First-principles data

Calculations on TiO2 in the rutile structure with Zr occupying 1 of the Ti sites in 8 formula units ((110)-oriented film under 0% biaxial strain, space group C2/m) with r2SCAN+rVV10 (remark: not checked against measurements; for one orientation of the dopants) yield an effective coordination number of Zr of 6, a largest displacement of Zr from its ideal site of 0.00 Å and a largest displacement of O from its ideal site of 0.13 Å. With r2SCAN+rVV10, we obtain for tetragonal (P42/nmc) HfO2 with Zr on 25% of the cation sites, with the dopants filling adjacent cation planes in turn, normal to the polar phase's c axis (stress-free, Hf24Zr8O64 cell) an effective coordination number of Zr of 6.8, a mean bond length of Zr of 2.158 Å, an effective coordination number of Hf of 6.6, a mean bond length of Hf of 2.138 Å, an effective coordination number of O of 3.3 and a mean bond length of O of 2.143 Å. With r2SCAN+rVV10, we obtain for ZrO2, tetragonal, S.G. P42/nmc (polar-phase (011) in-plane lattice, ε∥ = +2%, this phase in its lowest-energy epitaxial orientation) an effective coordination number of Zr of 5.9, a mean bond length of Zr of 2.132 Å, an effective coordination number of O of 3.0 and a mean bond length of O of 2.132 Å. With r2SCAN+rVV10, we obtain for polar orthorhombic (Pca21) HfO2 with Zr on 25% of the cation sites (stress-free, one quasi-random Hf24Zr8O64 cell) an effective coordination number of Zr of 6.8, a mean bond length of Zr of 2.145 Å, an effective coordination number of Hf of 6.8, a mean bond length of Hf of 2.133 Å, an effective coordination number of O of 3.4 and a mean bond length of O of 2.134 Å. Calculations on perovskite SrZrO3 ((111) film at -2% biaxial strain, space group P21/c) with r2SCAN+rVV10 (remark: not checked against measurements) yield an effective coordination number of Zr of 6, a largest displacement of Zr from its ideal site of 0.00 Å and a largest displacement of O from its ideal site of 0.47 Å. Calculations on the Ruddlesden-Popper phase Sr2TiO4 with 2 Zr substituted for Ti in a cell of 4 formula units (minimum-energy configuration among those examined, no residual stress, sp. gr. P21/c) with r2SCAN+rVV10 (remark: not checked against measurements) yield an effective coordination number of Zr of 6, a largest displacement of Zr from its ideal site of 0.00 Å, a mean bond length of Ti of 1.959 Å, a shortest bond of Ti of 1.939 Å, an effective coordination number of Ti of 6 and a largest displacement of Ti from its ideal site of 0.00 Å. Calculations on CaZrO3 in its perovskite form ((001)-oriented film under -1% biaxial strain, space group P21/m) with r2SCAN+rVV10 (remark: not checked against measurements) yield an effective coordination number of Zr of 6, a largest displacement of Zr from its ideal site of 0.00 Å and a largest displacement of O from its ideal site of 0.67 Å.